DFT results

the RPA on a reaction (on r2SCAN's orbitals, with some energies from r2SCAN) run on V4Os [No. 87], reaction: uptake_O2 (remark: from its rivals) finished: energy given off on taking up O2 by the RPA = 7.96 eV per molecule